## Pca2₁ HfO2 with 6.25% Al on cation sites, compensated by vacancies on 1.56% of O sites, (001) film at +2% biaxial strain, one quasi-random Hf30Al2O63 cell, uniform polarization reversal through the tetragonal structure
PBEsol results
remark: not checked against measurements; the tetragonal structure is no minimum here, so the path may pass by others
switching barrier: 30.6 meV per formula unit
energy of the reversed state relative to the start, with the dopants left in place: 29.1 meV per formula unit
spontaneous polarization (half the charge switched along c): 37.1 μC/cm²

## polar orthorhombic (Pca21) HfO2, (011) film at 0% biaxial strain, uniform polarization reversal through the tetragonal structure
r2SCAN+rVV10 results
remark: not checked against measurements
switching barrier: 87.6 meV per formula unit
spontaneous polarization (half the charge switched along c): 53.9 μC/cm²
spontaneous polarization (normal to the film): 38.0 μC/cm²

## wurtzite GaN with Sc on 50% of the cation sites, (0001) film at +3% biaxial strain, one quasi-random Ga24Sc24N48 cell, lowest unconstrained path found for polarization reversal in 48 formula units
r2SCAN results
remark: not checked against measurements
switching barrier: 35.2 meV per formula unit

## La,Ti-codoped polar orthorhombic (Pca2_1) Hf0.5Zr0.5O2 with La on 12.5% and Ti on 6.25% of the cation sites and compensating vacancies on 3.12% of the O sites, stress-free, one quasi-random Hf13Zr13La4Ti2O62 cell, uniform polarization reversal with the polar and spacer layers swapping roles
LDA results
remark: not checked against measurements; includes an atom's hop to another site
switching barrier: 36.7 meV per formula unit
energy of the reversed state relative to the start, with the dopants left in place: 33.3 meV per formula unit
spontaneous polarization (half the charge switched along c): 40.6 μC/cm²

## ZrO2 (Pca2₁) doped with Ge at 6.25% of the cation sublattice, (001) film at -3% biaxial strain, one quasi-random Zr30Ge2O64 cell, uniform polarization reversal with oxygen crossing the cation planes, through Pbcm
r2SCAN results
remark: not checked against measurements
switching barrier: 113.2 meV per formula unit
energy of the reversed state relative to the start, with the dopants left in place: 0.3 meV per formula unit
spontaneous polarization (half the charge switched along c): 73.6 μC/cm²

## polar orthorhombic (Pca21) HfO2 with uncompensated vacancies on 1.56% of the O sites, (111) film at 0% biaxial strain, Hf32O63 cell, lowest unconstrained path found for polarization reversal in 32 formula units
r2SCAN results
remark: not checked against measurements; a path that begins at a vacancy wasn't tried
switching barrier: 56.3 meV per formula unit

## wurtzite AlN alloyed with B at 16.7% of the cation sites, (0001) film at +2% biaxial strain, one quasi-random Al40B8N48 cell, lowest unconstrained path found for polarization reversal in 48 formula units
HSE06 on r2SCAN+rVV10 geometries results
remark: not checked against measurements
switching barrier: 72.1 meV per formula unit

## wurtzite AlN with In on 16.7% of the cation sites, stress-free, one quasi-random Al40In8N48 cell, uniform polarization reversal through the layered hexagonal structure
LDA results
remark: not checked against measurements
switching barrier: 283.1 meV per formula unit
energy of the reversed state relative to the start, with the dopants left in place: 0.2 meV per formula unit
spontaneous polarization (half the charge switched along c): 132.1 μC/cm²

## Pca2₁ ZrO2 with 3.12% Ca on cation sites, compensated by vacancies on 1.56% of O sites, (001) film at +2% biaxial strain, one quasi-random Zr31CaO63 cell, uniform polarization reversal with the polar and spacer layers swapping roles
LDA results
remark: not checked against measurements
switching barrier: 24.6 meV per formula unit
energy of the reversed state relative to the start, with the dopants left in place: 13.7 meV per formula unit
spontaneous polarization (half the charge switched along c): 46.3 μC/cm²

## polar orthorhombic (Pca21) ZrO2 with Y on 12.5% of the cation sites and compensating vacancies on 3.12% of the O sites, with the dopants clustered on neighbouring sites, stress-free, Zr28Y4O62 cell, uniform polarization reversal with oxygen crossing the cation planes, through Pbcm
r2SCAN results
remark: not checked against measurements; the polar phase is strongly distorted
switching barrier: 167.0 meV per formula unit
energy of the reversed state relative to the start, with the dopants left in place: 11.7 meV per formula unit
spontaneous polarization (half the charge switched along c): 73.7 μC/cm²

## Pca2₁ ZrO2 with 6.25% Gd on cation sites, compensated by vacancies on 1.56% of O sites, (111) film at 0% biaxial strain, one quasi-random Zr30Gd2O63 cell, uniform polarization reversal with the polar and spacer layers swapping roles
r2SCAN+rVV10 results
remark: not checked against measurements
switching barrier: 20.7 meV per formula unit
energy of the reversed state relative to the start, with the dopants left in place: 5.6 meV per formula unit
spontaneous polarization (half the charge switched along c): 47.7 μC/cm²
spontaneous polarization (normal to the film): 27.7 μC/cm²

## polar orthorhombic (Pca21) Hf0.5Zr0.5O2 with Mg on 3.12% of the cation sites and compensating vacancies on 1.56% of the O sites, (111) film at -3% biaxial strain, one quasi-random Zr16Hf15MgO63 cell, uniform polarization reversal through the tetragonal structure
HSE06 on r2SCAN+rVV10 geometries results
remark: not checked against measurements; the tetragonal structure is no minimum here, so the path may pass by others
switching barrier: 22.2 meV per formula unit

## GaN (wurtzite), Ca content 25% and Zr content 25% of cation sites, stress-free, one quasi-random Ga24Ca12Zr12N48 cell, lowest unconstrained path found for polarization reversal in 48 formula units
LDA results
remark: not checked against measurements
switching barrier: 36.2 meV per formula unit

## La,Al-codoped polar orthorhombic (Pca2_1) Hf0.5Zr0.5O2 with La on 6.25% and Al on 6.25% of the cation sites and compensating vacancies on 3.12% of the O sites, stress-free, one quasi-random Hf14Zr14La2Al2O62 cell, uniform polarization reversal with the polar and spacer layers swapping roles
r2SCAN results
remark: not checked against measurements; the polar phase is strongly distorted; includes an atom's hop to another site
switching barrier: 12.7 meV per formula unit
energy of the reversed state relative to the start, with the dopants left in place: 3.6 meV per formula unit
spontaneous polarization (half the charge switched along c): 38.1 μC/cm²

## polar orthorhombic (Pca21) Hf0.5Zr0.5O2 with Ga on 12.5% of the cation sites and Nb on 12.5% of the cation sites, stress-free, one quasi-random Hf12Zr12Ga4Nb4O64 cell, uniform polarization reversal through the tetragonal structure
HSE06 on r2SCAN+rVV10 geometries results
remark: not checked against measurements; the tetragonal structure is distorted
switching barrier: 10.1 meV per formula unit

## Pca2₁ ZrO2 with 6.25% Al on cation sites, compensated by vacancies on 1.56% of O sites, (001) film at -3% biaxial strain, one quasi-random Zr30Al2O63 cell, lowest unconstrained path found for polarization reversal in 32 formula units
LDA results
remark: not checked against measurements
switching barrier: 36.0 meV per formula unit

## polar orthorhombic (Pca21) ZrO2 with Ga on 6.25% of the cation sites and Nb on 6.25% of the cation sites, stress-free, one quasi-random Zr28Ga2Nb2O64 cell, lowest unconstrained path found for polarization reversal in 32 formula units
r2SCAN results
remark: not checked against measurements
switching barrier: 13.1 meV per formula unit

## polar orthorhombic (Pca21) Hf0.5Zr0.5O2 with Sc on 6.25% of the cation sites and compensating vacancies on 1.56% of the O sites, (111) film at -1% biaxial strain, one quasi-random Hf15Zr15Sc2O63 cell, uniform polarization reversal with oxygen crossing the cation planes, through Pbcm
HSE06 on r2SCAN+rVV10 geometries results
remark: not checked against measurements
switching barrier: 172.2 meV per formula unit

## polar orthorhombic (Pca21) ZrO2 with Y on 3.12% of the cation sites and F on 1.56% of the anion sites, stress-free, one quasi-random Zr31YO63F cell, lowest unconstrained path found for polarization reversal in 32 formula units
LDA results
remark: not checked against measurements; its saddle is one of uniform reversal
switching barrier: 35.5 meV per formula unit

## wurtzite GaN alloyed with La at 8.33% of the cation sites, (0001) film at -1% biaxial strain, one quasi-random Ga44La4N48 cell, uniform polarization reversal through the layered hexagonal structure
HSE06 on r2SCAN+rVV10 geometries results
remark: not checked against measurements
switching barrier: 523.3 meV per formula unit

## wurtzite ZnO alloyed with Cd at 4.17% of the cation sites, stress-free, one quasi-random Zn46Cd2O48 cell, uniform polarization reversal through the layered hexagonal structure
r2SCAN results
remark: not checked against measurements
switching barrier: 118.1 meV per formula unit
energy of the reversed state relative to the start, with the dopants left in place: 0.0 meV per formula unit
spontaneous polarization (half the charge switched along c): 83.9 μC/cm²

## Hf0.5Zr0.5O2 (Pca2₁) doped with Ge at 3.12% of the cation sublattice, stress-free, one quasi-random Zr16Hf15GeO64 cell, uniform polarization reversal with the polar and spacer layers swapping roles
LDA results
remark: not checked against measurements; the band's highest image may be no saddle; another path to the same state is lower
switching barrier: 122.7 meV per formula unit

## polar o-phase of HfO2 (Pca2_1) with Si substituting 6.25% of the cations and 3.12% of the O sites left vacant without charge compensation, stress-free, one quasi-random Hf30Si2O62 cell, uniform polarization reversal with oxygen crossing the cation planes, through Pbcm
r2SCAN results
remark: not checked against measurements
switching barrier: 202.6 meV per formula unit
energy of the reversed state relative to the start, with the dopants left in place: 24.7 meV per formula unit
spontaneous polarization (half the charge switched along c): 79.3 μC/cm²

## wurtzite GaN alloyed with Lu at 8.33% of the cation sites, (0001) film at +3% biaxial strain, one quasi-random Ga44Lu4N48 cell, uniform polarization reversal through the layered hexagonal structure
LDA results
remark: not checked against measurements
switching barrier: 368.6 meV per formula unit
energy of the reversed state relative to the start, with the dopants left in place: 0.1 meV per formula unit
spontaneous polarization (half the charge switched along c): 118.9 μC/cm²

## Si-doped wurtzite GaN with Si on 6.25% of cation sites and charge-compensating vacancies on 2.08% of cation sites, stress-free, one quasi-random Ga44Si3N48 cell, lowest unconstrained path found for polarization reversal in 48 formula units
HSE06 on r2SCAN+rVV10 geometries results
remark: not checked against measurements
switching barrier: 88.8 meV per formula unit

## wurtzite GaN:Sc with 33.3% cation substitution and Sc columns running along the c axis, stress-free, Ga32Sc16N48 cell, uniform polarization reversal through the layered hexagonal structure
r2SCAN results
remark: not checked against measurements
switching barrier: 223.7 meV per formula unit
energy of the reversed state relative to the start, with the dopants left in place: -0.1 meV per formula unit

## polar orthorhombic HfO2 containing Zr on 50% of the cation sites in a planar arrangement, adjacent cation planes normal to the b axis being filled in turn, stress-free, Hf16Zr16O64 cell, uniform polarization reversal through the tetragonal structure
r2SCAN results
remark: not checked against measurements
switching barrier: 61.6 meV per formula unit
energy of the reversed state relative to the start, with the dopants left in place: 0.0 meV per formula unit
spontaneous polarization (half the charge switched along c): 51.8 μC/cm²

## polar orthorhombic (Pca21) ZrO2, (001) film at -2% biaxial strain, uniform polarization reversal with the polar and spacer layers swapping roles
r2SCAN results
remark: not checked against measurements
switching barrier: 45.5 meV per formula unit
spontaneous polarization (half the charge switched along c): 59.1 μC/cm²

## ZrO2 (Pca2₁) doped with Ce at 6.25% of the cation sublattice, (001) film at -2% biaxial strain, one quasi-random Zr30Ce2O64 cell, uniform polarization reversal through the tetragonal structure
PBEsol results
remark: not checked against measurements
switching barrier: 30.7 meV per formula unit
energy of the reversed state relative to the start, with the dopants left in place: 2.5 meV per formula unit
spontaneous polarization (half the charge switched along c): 57.4 μC/cm²

## polar orthorhombic (Pca21) HfO2 with Sm on 12.5% of the cation sites and compensating vacancies on 3.12% of the O sites, stress-free, one quasi-random Hf28Sm4O62 cell, lowest unconstrained path found for polarization reversal in 32 formula units
HSE06 on r2SCAN+rVV10 geometries results
remark: not checked against measurements
switching barrier: 44.9 meV per formula unit

## Y,Sc-codoped polar orthorhombic (Pca2_1) Hf0.5Zr0.5O2 with Y on 3.12% and Sc on 3.12% of the cation sites and compensating vacancies on 1.56% of the O sites, stress-free, one quasi-random Hf15Zr15YScO63 cell, uniform polarization reversal with the polar and spacer layers swapping roles
r2SCAN results
remark: not checked against measurements; another path to the same state is lower
switching barrier: 77.8 meV per formula unit

## polar orthorhombic (Pca21) ZrO2 with Y on 12.5% of the cation sites and Ta on 12.5% of the cation sites, stress-free, one quasi-random Zr24Y4Ta4O64 cell, uniform polarization reversal with the polar and spacer layers swapping roles
r2SCAN results
remark: not checked against measurements; another path to the same state is lower
switching barrier: 49.8 meV per formula unit